When AlGaCuAu (Cmme) is calculated with optB88-vdW, the enthalpy of formation is -0.14 eV per atom.